At the r2SCAN level, intermetallic FeRh5Ga2 in I4/mmm shows an imaginary part of the interband dielectric function at 0.5 eV of 69, an imaginary part of the interband dielectric function at 0.75 eV of 63, an imaginary part of the interband dielectric function at 1 eV of 61, an imaginary part of the interband dielectric function at 1.25 eV of 53, an imaginary part of the interband dielectric function at 1.5 eV of 46 and an imaginary part of the interband dielectric function at 2 eV of 30.

According to r2SCAN, Ti4Ir5Zn in P4/mmm has an imaginary part of the interband dielectric function at 3 eV of 24 and an imaginary part of the interband dielectric function at 5 eV of 14.

According to r2SCAN, intermetallic LaPtGa in P-6m2 has an imaginary part of the interband dielectric function at 3 eV of 9.6 and an imaginary part of the interband dielectric function at 5 eV of 6.7.

At the r2SCAN level, intermetallic Mg3CuZn8 in R3m shows an imaginary part of the interband dielectric function at 0.5 eV of 50, an imaginary part of the interband dielectric function at 0.75 eV of 52, an imaginary part of the interband dielectric function at 1 eV of 71, an imaginary part of the interband dielectric function at 1.25 eV of 50, an imaginary part of the interband dielectric function at 1.5 eV of 41 and an imaginary part of the interband dielectric function at 2 eV of 43.

According to r2SCAN, intermetallic Ca3Ni2Ga4 in C2/m has an imaginary part of the interband dielectric function at 3 eV of 7.9 and an imaginary part of the interband dielectric function at 5 eV of 5.0.

According to r2SCAN, the magnesium nickel boride Mg8Ni4B in Fd-3m has an imaginary part of the interband dielectric function at 0.5 eV of 117, an imaginary part of the interband dielectric function at 0.75 eV of 42, an imaginary part of the interband dielectric function at 1 eV of 35, an imaginary part of the interband dielectric function at 1.25 eV of 39, an imaginary part of the interband dielectric function at 1.5 eV of 36 and an imaginary part of the interband dielectric function at 2 eV of 26.

According to r2SCAN, the scandium copper silicide ScCu6Si2 in P4/mmm has an imaginary part of the interband dielectric function at 3 eV of 14 and an imaginary part of the interband dielectric function at 5 eV of 6.2.

At the r2SCAN level, intermetallic Zn2Ga in I4/mmm shows an imaginary part of the interband dielectric function at 0.5 eV of 24, an imaginary part of the interband dielectric function at 0.75 eV of 33, an imaginary part of the interband dielectric function at 1 eV of 15, an imaginary part of the interband dielectric function at 1.25 eV of 12, an imaginary part of the interband dielectric function at 1.5 eV of 11 and an imaginary part of the interband dielectric function at 2 eV of 34.

At the r2SCAN level, intermetallic La3RhAu in Cmcm shows an imaginary part of the interband dielectric function at 0.5 eV of 81, an imaginary part of the interband dielectric function at 0.75 eV of 58, an imaginary part of the interband dielectric function at 1 eV of 37, an imaginary part of the interband dielectric function at 1.25 eV of 30, an imaginary part of the interband dielectric function at 1.5 eV of 24 and an imaginary part of the interband dielectric function at 2 eV of 12.

At the r2SCAN level, the yttrium nickel zinc silicide Y2NiZnSi2 in Pmm2 shows an imaginary part of the interband dielectric function at 0.5 eV of 42, an imaginary part of the interband dielectric function at 0.75 eV of 32, an imaginary part of the interband dielectric function at 1 eV of 28, an imaginary part of the interband dielectric function at 1.25 eV of 24, an imaginary part of the interband dielectric function at 1.5 eV of 22 and an imaginary part of the interband dielectric function at 2 eV of 8.9.

According to r2SCAN, intermetallic SrMg3Ag in P2_1/m has an imaginary part of the interband dielectric function at 0.5 eV of 104, an imaginary part of the interband dielectric function at 0.75 eV of 57, an imaginary part of the interband dielectric function at 1 eV of 35, an imaginary part of the interband dielectric function at 1.25 eV of 26, an imaginary part of the interband dielectric function at 1.5 eV of 18 and an imaginary part of the interband dielectric function at 2 eV of 12.

According to r2SCAN, La2Pd4In3 in Cmce has an imaginary part of the interband dielectric function at 0.5 eV of 79, an imaginary part of the interband dielectric function at 0.75 eV of 53, an imaginary part of the interband dielectric function at 1 eV of 34, an imaginary part of the interband dielectric function at 1.25 eV of 26, an imaginary part of the interband dielectric function at 1.5 eV of 22 and an imaginary part of the interband dielectric function at 2 eV of 15.

According to r2SCAN, intermetallic Mg4Zn2In5 in P2/m has an imaginary part of the interband dielectric function at 0.5 eV of 166, an imaginary part of the interband dielectric function at 0.75 eV of 113, an imaginary part of the interband dielectric function at 1 eV of 69, an imaginary part of the interband dielectric function at 1.25 eV of 40, an imaginary part of the interband dielectric function at 1.5 eV of 26 and an imaginary part of the interband dielectric function at 2 eV of 14.

According to r2SCAN, the vanadium boride V3B2 in P4/mbm has an imaginary part of the interband dielectric function at 3 eV of 22 and an imaginary part of the interband dielectric function at 5 eV of 12.

According to r2SCAN, intermetallic Pt6AgIn8 in R-3 has an imaginary part of the interband dielectric function at 3 eV of 12 and an imaginary part of the interband dielectric function at 5 eV of 6.7.

At the r2SCAN level, intermetallic Sc6Ag5Bi in Immm shows an imaginary part of the interband dielectric function at 3 eV of 10 and an imaginary part of the interband dielectric function at 5 eV of 5.7.

According to r2SCAN, intermetallic Sr2Pt3CuAl4 in P-4m2 has an imaginary part of the interband dielectric function at 0.5 eV of 87, an imaginary part of the interband dielectric function at 0.75 eV of 59, an imaginary part of the interband dielectric function at 1 eV of 41, an imaginary part of the interband dielectric function at 1.25 eV of 30, an imaginary part of the interband dielectric function at 1.5 eV of 19 and an imaginary part of the interband dielectric function at 2 eV of 14.

At the r2SCAN+rVV10 level, La2AsTe in P4/mmm shows an imaginary part of the interband dielectric function at 3 eV of 6.4 and an imaginary part of the interband dielectric function at 5 eV of 8.8.

At the r2SCAN level, intermetallic BaNiSn2 in R-3m shows an imaginary part of the interband dielectric function at 3 eV of 11 and an imaginary part of the interband dielectric function at 5 eV of 9.1.

According to r2SCAN, intermetallic Ta2VCr3 in R-3m has an imaginary part of the interband dielectric function at 0.5 eV of 19, an imaginary part of the interband dielectric function at 0.75 eV of 21, an imaginary part of the interband dielectric function at 1 eV of 24, an imaginary part of the interband dielectric function at 1.25 eV of 31, an imaginary part of the interband dielectric function at 1.5 eV of 35 and an imaginary part of the interband dielectric function at 2 eV of 46.

At the r2SCAN level, intermetallic CaAu8Ga4 in I4/mmm shows an imaginary part of the interband dielectric function at 0.5 eV of 118, an imaginary part of the interband dielectric function at 0.75 eV of 61, an imaginary part of the interband dielectric function at 1 eV of 38, an imaginary part of the interband dielectric function at 1.25 eV of 30, an imaginary part of the interband dielectric function at 1.5 eV of 26 and an imaginary part of the interband dielectric function at 2 eV of 15.

At the r2SCAN level, Pd8GeSb2 in Immm shows an imaginary part of the interband dielectric function at 0.5 eV of 65, an imaginary part of the interband dielectric function at 0.75 eV of 58, an imaginary part of the interband dielectric function at 1 eV of 44, an imaginary part of the interband dielectric function at 1.25 eV of 35, an imaginary part of the interband dielectric function at 1.5 eV of 31 and an imaginary part of the interband dielectric function at 2 eV of 18.

According to r2SCAN, TbCr2Si2 in I4/mmm has an imaginary part of the interband dielectric function at 3 eV of 18 and an imaginary part of the interband dielectric function at 5 eV of 7.4.

At the r2SCAN level, W6AlGe in Pm-3 shows an imaginary part of the interband dielectric function at 0.5 eV of 45, an imaginary part of the interband dielectric function at 0.75 eV of 48, an imaginary part of the interband dielectric function at 1 eV of 35, an imaginary part of the interband dielectric function at 1.25 eV of 18, an imaginary part of the interband dielectric function at 1.5 eV of 16 and an imaginary part of the interband dielectric function at 2 eV of 29.